Computed values

When MoSb2(10-1) (space group C2/m) is calculated with DFT-r2SCAN, the work function is 4.75 eV.

We ran DFT-r2SCAN on Sr2MnAs2 (space group Cmc21) and found that its net magnetic moment is 0.00 μB/atom.

We ran DFT-PBEsol on Ti5Ga2N3 (space group R-3m) and found that its net magnetic moment is 0.00 μB/atom.

We ran r²SCAN+U on a neutral O-site vacancy in NpEr2O6 (space group P42/mnm) (in the oxygen-rich limit) and found that its formation energy is 3.93 eV.